r²SCAN+rVV10 run on free-standing α-Ga2O3(0001) slab (corundum, R-3c) with 6 cation layers, orientation given for a 5.0 × 5.0 × 13.4 Å bulk cell, each surface carrying 1 adsorbed H2O per 22 Å² (remark: not checked against measurements; sensitive to the arrangement of H; the k-mesh can miss a band edge) finished: electron affinity from the bulk CBM, averaged over both surfaces = 4.50 eV
RPBE run on Mn substituting for Co at the Σ11 (113)[1-10] symmetric tilt grain boundary in fluorite CoSi2, one solute atom per 0.94 nm² (remark: not checked against measurements; the fracture surfaces are metastable) finished: Rice-Wang embrittlement energy per solute atom, signed negative for embrittlers and positive for cohesion enhancers, solute at its lowest-energy site on either fracture surface = -0.31 eV